First-principles data

Task: estimate the DFT-PBEsol result for the (100) facet of Ti2Ni2GeSi (space group Pmn21) (3.7 Å thick film).
Answer: work function 4.47 eV

Q: What does DFT-PBEsol give for the (010) facet of HfTiSi4 (space group Amm2) (7.2 Å thick film)?
A: The work function is 4.54 eV.